At the r²SCAN level, tetragonal F5 Li1 W1 in P4/n shows a ΔHf of -2.77 eV atom⁻¹.